Simulation summary

When tetrakis(ethylmethylamido)hafnium adsorbed on amorphous HfO2 with 6.7 OH per nm² (1.19 nm² cell) is calculated with transition-state theory on HSE06-D3(BJ)//r2SCAN+rVV10 (remark: not checked against measurements; crowded by its periodic images; includes a rearrangement of the surface; one patch of a glass that a learned potential made), the Arrhenius activation energy of molecular desorption (250 °C) is 2.15 eV, the log10 of the rate constant of molecular desorption in s⁻¹ (150 °C) is -2.3, the log10 of the rate constant of molecular desorption in s⁻¹ (250 °C) is 2.6, the log10 of the rate constant of molecular desorption in s⁻¹ (350 °C) is 5.9 and the log10 of the rate constant of molecular desorption in s⁻¹ (450 °C) is 8.3.